Calculated properties

Sb<sub>2</sub>S<sub>2</sub>Te (No. 166), -1.5% isotropic strain within the (0001) plane by rev-vdW-DF2 → volume 26.5 Å³/atom
Pd<sub>5</sub>PtAg<sub>2</sub> (No. 10) by PBEsol (remark: without LO-TO splitting) → highest zone-center phonon frequency 224 cm-1
Ru<sub>3</sub>Al<sub>2</sub>Sn (No. 164) by PBEsol → volume 14.2 Å³/atom
SnTe<sub>2</sub> (No. 164) by rVV10 → density of states within about 0.2 eV of the Fermi level 0.636 states/eV per atom, mean Fermi velocity 8.605 10⁵ m/s
ordered Ge<sub>0.5</sub>Si<sub>0.5</sub>O<sub>2</sub> (No. 109), uniaxial strain ∥ [110]: +1% by GW (G0W0 from r²SCAN) → calculated smallest direct gap 6.054 eV
Ge<sub>2</sub>N<sub>2</sub>O (No. 36), ε<sub>biax</sub> = +1.6% in the (001) plane, all other strains zero by r²SCAN → static dielectric constant 7.2
YSbSe (I4/mmm) by r²SCAN → formation energy -1.52 eV/atom
CaLaIrCu (Amm2) by HSE06 → lowest optical phonon at the zone centre (negative if imaginary) 77.73 cm⁻¹
Ni3Al (I4/mmm) by OFR2 → formation energy -0.39 eV/atom; vs measured: Ni3Al (L1_2, Pm-3m): formation enthalpy -37.5 kcal/mol
LiYNiSi (No. 216) by r²SCAN → mean electron effective mass 0.66 m_e
Co<sub>3</sub>Al<sub>2</sub>Ge<sub>2</sub> (No. 71), ε<sub>biax</sub> = +1% in the (100) plane, all other strains zero by PBEsol → density of states within about 0.2 eV of the Fermi level 0.474 states/eV per atom, energy relative to the unstrained cell 2.802 meV/atom, mean in-plane stress, positive in tension 3.518 GPa
InGa<sub>3</sub>P<sub>3</sub>As (No. 156) by PET-MAD-S 1.6 (machine-learned potential) → lowest optical phonon at the zone centre (negative if imaginary) 51.92 cm⁻¹
Y<sub>2</sub>Se<sub>3</sub> (No. 15) by r²SCAN (remark: without LO-TO splitting) → highest zone-center phonon frequency 230 cm-1
rhombohedral WS<sub>2</sub>, +1.5% isotropic strain within the (0001) plane by GFN1-xTB (tight binding) (remark: doubtful: it relaxed to a cell whose proportions differ from the given one's by over 8%) → energy relative to the unstrained cell 5.598 meV/atom, mean in-plane stress, positive in tension 3.431 GPa
Cd<sub>2</sub>VO<sub>4</sub> (No. 12) by HSE12 → net magnetic moment 0.14 μB/atom
ZnAl<sub>2</sub>SnO<sub>6</sub> (No. 146) by r²SCAN → lattice constant a 5.023 Å, lattice constant c 13.37 Å, density 5.698 g/cm³, mean distance to the nearest neighbour 1.905 Å